Simulation summary

r²SCAN run on V5WRu4 in P4/mmm, (101) surface, 11.7 Å film finished: WF = 4.0 eV
PBEsol run on TaNbIn in I4mm, (100) surface, 6.9 Å film finished: WF = 3.7 eV
r²SCAN run on rhombohedral Bi2AsTe in R-3m, (10-10) surface, thickness t = 7.8 Å finished: WF = 4.4 eV
rev-vdW-DF2 run on tetragonal W4VSi3 in I4/mcm, (100) surface, thickness t = 9.6 Å finished: WF = 4.9 eV
r²SCAN+SOC run on trigonal Ti2NbSiC4 in P3m1, (11-20) surface, thickness t = 6.5 Å finished: WF = 3.5 eV
r²SCAN+SOC run on hexagonal ordered ScTe0.5Se0.5 in P-6m2, (11-20) surface, thickness t = 9.7 Å finished: WF = 3.3 eV
rev-vdW-DF2 run on hexagonal Zn2IrGe in P63/mmc, (0001) surface, thickness t = 16.4 Å finished: WF = 4.1 eV
r²SCAN+SOC run on orthorhombic PtY2Si in Amm2, (010) surface, thickness t = 9.9 Å finished: WF = 3.7 eV